Calculated properties

single-layer MoTe2 with a cubic ZrO2(111) overlayer by r2SCAN+rVV10 (remark: an idealized interface; this method failed its lab check) -> inverse interface capacitance with frozen ions 5.9 m²/F, added equivalent oxide thickness with frozen ions 2.0 Å
ZrOs2 contact on GaN(000-1) by DFT (r2SCAN) -> interface energy -0.62 J/m²
AlAs/Al0.3125In0.6875P heterojunction, strained to GaAs (110) by HSE06 + SOC -> electron barrier from the first layer into the second 0.055 eV, hole barrier from the first layer into the second -0.018 eV, calculated first layer's gap 1.969 eV, calculated second layer's gap 2.006 eV
ZrO2 with a largely disordered Lu3Pd overlayer, interfacial oxygen 2 nm⁻² by r2SCAN with HSE06 band edges (remark: a learned potential made the glass; doubtful) -> hole barrier 4.342 eV
Im-3m V(110) on Immm CsS(101) by r2SCAN+rVV10 -> shortest distance across 2.30 Å, interface dipole 4.26 eV
cubic ZrB12(100)/tetragonal SnO(001) interface by r2SCAN+rVV10 with HSE06 band edges (remark: this method failed a lab check: a barrier's change between two metals on one substrate) -> electron barrier -0.11 eV, hole barrier 0.35 eV
YPb2 contact on InAlAs2(001) by DFT (r2SCAN) -> interface energy -0.23 J/m²
ZrO2 with a Nb3Al overlayer by DFT (r2SCAN) (remark: a learned potential made the glass) -> work function of the parted electrode 3.920 eV, unrelaxed work of separation 2.711 J/m²
amorphous SiO2/predominantly crystalline HfO2 with an oxide layer of 75% tantalum and 25% vanadium by r2SCAN with HSE06's opening (remark: a learned potential made the glass) -> calculated slab gap 3.594 eV
C2/m As2Te3(201) on Fm-3m LiCl(100) by r2SCAN+rVV10 -> work of separation 0.19 J/m², shortest distance across 3.16 Å, interface dipole 0.09 eV
HfSSe/WSTe bilayer by r2SCAN+rVV10 (remark: unreliable, as it has next to no gap) -> binding energy 16.41 meV/Å², spacing 3.734 Å, interface dipole 0.40 eV
hexagonal Sc5Si3(0001) with an orthorhombic Pt3Ge2(101) overlayer by r2SCAN+rVV10 -> work of separation 3.59 J/m², shortest distance across 2.37 Å, contact potential 2.66 eV
tetragonal HgCdTe2(001) [zincblende (100)]/antifluorite Mg2Si(110) by r2SCAN+rVV10 with HSE06 band edges -> valence offset (film less substrate) -0.73 eV, conduction offset (film less substrate) -0.84 eV
hexagonal WSe2(0001)/hexagonal Al5C3N(0001) by r2SCAN+rVV10 with HSE06 band edges -> valence offset (film less substrate) -0.44 eV, conduction offset (film less substrate) -1.33 eV
tetragonal CdSiAs2(110)/cubic CdTe(110) by r2SCAN+rVV10 with HSE06 band edges -> valence offset (film less substrate) 0.24 eV, conduction offset (film less substrate) 0.41 eV
Gd3Si5 on Si(001), with segregated C by DFT (r2SCAN) -> interface energy 1.16 J/m²
orthorhombic PbZrO3(001) with a cubic C(100) overlayer by r2SCAN+rVV10 -> shortest distance across 1.44 Å
TiH2 contact on ZnS(110) by r2SCAN with HSE06 band edges (remark: this method failed its lab check) -> electron barrier 1.21 eV, hole barrier 2.15 eV
crystalline Hf3TiC4 on amorphous ZrO2 by DFT (r2SCAN) (remark: a learned potential made the glass; this method failed its lab check) -> effective work function 4.386 eV
In0.6875Al0.25Ga0.0625P/In0.5Al0.5As on InP(110) by HSE06 + SOC -> electron barrier from the first layer into the second 0.016 eV, hole barrier from the first layer into the second -0.220 eV, calculated first layer's gap 1.623 eV, calculated second layer's gap 1.420 eV
Ca0.5Ba0.5ZrO3/PbZrO3 heterojunction, strained to PbZrO3 (001) by a dielectric-dependent hybrid + SOC -> hole barrier from the first layer into the second -1.208 eV, calculated first layer's gap 5.547 eV, calculated second layer's gap 3.495 eV
monoclinic SrBi2O4(100) with a hexagonal MgB2(10-11) overlayer by r2SCAN+rVV10 (remark: this method failed a lab check: work of separation) -> work of separation 1.34 J/m²
BAs(110) (zinc blende structure)–Au(111) interface by r2SCAN+rVV10 with HSE06 band edges -> electron barrier 1.43 eV
orthorhombic Ca2SiO4(100) with a tetragonal CaO2(001) overlayer by r2SCAN+rVV10 -> work of separation 0.77 J/m², shortest distance across 2.23 Å, interface dipole 1.52 eV
rhombohedral MoS2(0001) with a monoclinic BiS2(110) overlayer by r2SCAN+rVV10 -> work of separation 0.31 J/m², shortest distance across 3.21 Å, interface dipole -0.08 eV
Pt2Te3 contact on c-BN(110) by DFT (r2SCAN) -> interface energy 3.00 J/m²
orthorhombic Ba2ZnSb2(010) with a cubic MgTe2(100) overlayer by r2SCAN+rVV10 -> work of separation 0.89 J/m², shortest distance across 2.79 Å, interface dipole 2.20 eV
cubic CeO2(110) with a cubic SiGe(110) overlayer by r2SCAN+rVV10 -> work of separation 2.21 J/m², shortest distance across 1.66 Å, interface dipole 1.74 eV
amorphous Si2Y2O7 on GaN by DFT (r2SCAN) (remark: a learned potential made the glass) -> insulator density 3.715 g/cm³, insulator's optical permittivity 2.924
NiSi contact on Si(100), with Pt segregated at the interface by r2SCAN with HSE06 band edges (remark: this method failed its lab check) -> electron barrier 0.61 eV, hole barrier 0.50 eV
Fm-3m NaCl(100) on Fm-3m BaS(100) by r2SCAN+rVV10 with HSE06 band edges -> valence offset (film less substrate) -2.51 eV, conduction offset (film less substrate) 1.11 eV
GaN with a Si0.7Ga0.3O1.13N0.48 overlayer by DFT (r2SCAN) (remark: a learned potential made the glass) -> insulator density 2.935 g/cm³, insulator's optical permittivity 2.753